Q: What does r²SCAN give for a neutral N-site vacancy in Sc7O6N3 (P-31m, #162)?
A: The total magnetic moment change ΔM upon vacancy formation is 0.00 μ_B.

Q: What does HSE06 give for Lu5Bi3S12 (Pm, #6)?
A: The calculated min. direct gap is 2.63 eV.